## an O vacancy near the interface of HfO2/SiO2 on Si(110), 0.4 Å into the amorphous SiO2 from interface 3, the second interface of SiO2 with HfO2, total charge 0, reaction: Si-Si + H2 → Si-H + H-Si
r2SCAN meta-GGA results
remark: one path at one site in one model; the reactants have a lower arrangement; not checked against measurements
forward energy barrier: 2.18 eV
total-energy change from initial to final state: -0.26 eV

## Si dangling bond with one back bond each to Ge, O and Si near the SiO2/Si0.5Ge0.5(001) interface (Si0.5Ge0.5 strained to Si), 0.7 Å into the Si0.5Ge0.5 from interface 2, total charge 0, reaction: Si• + HF → Si-F + H
HISS results
remark: one path at one site in one model; the released atom ends up bonded, not free; an end point may not be fully relaxed; the climb out of an intermediate well exceeds this barrier; more than one step, with one saddle converged; the path dips below its start; not checked against measurements
forward energy barrier: 0.33 eV

## vacant O site near the amorphous SiO2/monolayer MoS2 interface, 4.5 Å into the amorphous SiO2 from interface 1, total charge 0, reaction: Si-Si + a free H atom → Si• + H-Si, or a bridge of H
HSE06+D3(BJ) results
remark: one path at one site in one model; may include a change elsewhere in the stack; the start is hardly a minimum; not checked against measurements
forward energy barrier: 0.00 eV
total-energy change from initial to final state: -0.76 eV

## Ga3≡N• dangling bond near the SiO<sub>2</sub>/polar GaN interfaces, 0.9 Å into the GaN from interface 2, the N face, (000-1), of GaN against SiO2, total charge 0, reaction: N-H → bare N + H on a nearby anion
HSE06 hybrid DFT results
remark: one path at one site in one model; not checked against measurements
forward energy barrier: 1.11 eV

## O vacancy near the interface of SiO2 on both polar faces of 4H-SiC, 5.2 Å into the amorphous SiO2 from interface 1, the Si face, (0001), of 4H-SiC against SiO2, total charge 0, reaction: Si-Si + a free H atom → Si• + H-Si, or a bridge of H
LC-ωPBE results
remark: one path at one site in one model; the climb out of an intermediate well exceeds this barrier; more than one step, with one saddle converged; not checked against measurements
forward energy barrier: 0.08 eV

## a Si dangling bond (backed by three Si) near the interface of Al2O3 on Si(001), 0.9 Å into the Si from interface 1, the upper (001) face of Si against Al2O3, total charge 0, reaction: Si-H + NH3 → Si-NH2 + H2
HISS results
remark: one path at one site in one model; an end point may not be fully relaxed; more than one step, with one saddle converged; the path dips below its start; not checked against measurements
forward energy barrier: 1.00 eV

## near-interfacial oxygen vacancy in the GeO2/Ge(001) system, 2.1 Å into the amorphous GeO2 from interface 1, total charge 0, reaction: Ge-Ge + H2O → Ge-OH + H-Ge
r2SCAN meta-GGA results
remark: one path at one site in one model; not checked against measurements
forward energy barrier: 1.58 eV
activation energy of the reverse reaction: 0.78 eV
total-energy change from initial to final state: 0.80 eV

## near-interfacial V_O in model 2 of an amorphous HfO2/SiO2 bilayer, both layers amorphous, 1.2 Å into the amorphous SiO2 from interface 1, total charge 0, reaction: Si-Si + H2O → Si-OH + H-Si
r2SCAN meta-GGA results
remark: one path at one site in one model; not checked against measurements
forward energy barrier: 2.01 eV
activation energy of the reverse reaction: 2.28 eV
total-energy change from initial to final state: -0.27 eV

## regular Si–O bond, near-interface, SiO2 on Si0.75Ge0.25(001), strained to Si, 0.6 Å into the Si0.75Ge0.25 from interface 1, total charge 0, reaction: Si-O + NH3 → Si-NH2 + H-O
HSE06 hybrid DFT results
remark: one path at one site in one model; the bonds that change differ from those named; not checked against measurements
forward energy barrier: 1.76 eV
activation energy of the reverse reaction: 0.24 eV
total-energy change from initial to final state: 1.52 eV

## an O vacancy near the interface of HfO2/SiO2 on Si0.5Ge0.5(001) strained to Si, 0.3 Å into the Si0.5Ge0.5 from interface 1, the upper (001) face of Si0.5Ge0.5 against SiO2, total charge +1, reaction: Si-H-Si → Si-Si + H on a nearby anion
r2SCAN meta-GGA results
remark: one path at one site in one model; not checked against measurements
forward energy barrier: 2.21 eV

## non-defective Hf-O bond near the HfO2-on-GaN(0001) interface, 1.4 Å into the amorphous HfO2 from interface 1, the Ga face, (0001), of GaN against HfO2, total charge 0, reaction: among the atoms of Hf-O + H2, a step that breaks H-H and forms O-H, Hf-H and Hf-H
HSE06 hybrid DFT results
remark: one path at one site in one model; a more direct path may be much lower; not checked against measurements
forward energy barrier: 0.93 eV
activation energy of the reverse reaction: 1.06 eV

## an As dangling bond (backed by three Ga) near the interface of HfO2 on GaAs(110), 1.3 Å into the GaAs from interface 1, the upper (110) face of GaAs against HfO2, total charge +1, reaction: As-H + H on an anion → bare As + H2
HISS results
remark: one path at one site in one model; an end point may not be fully relaxed; more than one step, with one saddle converged; HSE06 and r2SCAN have different tops; not checked against measurements
forward energy barrier: 1.98 eV